Within GGA-PBEsol, Li₂Lu₂Pd₂PbSi (No. 160) is found to have an elastic Debye temperature θD of 274.9 K.
Rb₂Ga₂As₂O (No. 12) was studied in MACE-MPA-0 (machine-learned potential), where its E_form equals -0.9 eV atom⁻¹.
HgSbAs (No. 156) was studied in GGA-PBEsol, where its lowest zone-center optical phonon frequency (negative if imaginary) equals 69.99 cm⁻¹.
H₈N₂ClF (No. 216) was studied in LDA (remark: doubtful: it includes the strain energy of another functional's geometry), where its E_form equals -1.0 eV atom⁻¹.